DFT results

crystal & symmetry & system & theory & result \\
\hline
tetragonal NbRu & - & uniaxial strain ε = -2.4% along [110] & PBE & density of states within about 0.2 eV of the Fermi level 1.180 states/eV per atom; mean Fermi velocity 4.595 10⁵ m/s; uniaxial stress, positive in tension -3.745 GPa \\
Fe2Co4PbSi & R-3m & +1% biaxial strain parallel to (0001) & PBE & density of states within about 0.2 eV of the Fermi level 0.659 states/eV per atom; spin polarisation near the Fermi level -30.51 %; largest spin moment on one atom 2.762 μB; energy relative to the unstrained cell 1.923 meV/atom; mean in-plane stress, positive in tension 2.361 GPa \\